DFT results

With LAK on r2SCAN geometries, we obtain for an In atom (neighbours O at 2.05, 2.10, 2.10, 2.18 and 2.35 Å; H at 2.30 Å; nearest metal Zn at 3.15 Å; 2.3 Å from the defect) at interstitial H (charge 0; as H on metal; nearest metals Zn at 1.8 Å, Zn at 2.0 Å, In at 2.3 Å, Ga at 2.7 Å and Ga at 3.1 Å) in a-InGaZnO₄ (cooling rate 270 K/ps) (remark: a learned potential made the glass; the isotropic part lacks core polarization; this form is never the stable one in HSE06) an isotropic hyperfine constant A_iso of ¹¹⁵In of -103 MHz, a ¹¹⁵In hyperfine coupling tensor principal component (smallest in magnitude) of -100 MHz, a principal value of A(¹¹⁵In) with the second-largest magnitude of -101 MHz and a principal hyperfine parameter Aii of ¹¹⁵In (largest in magnitude) of -108 MHz.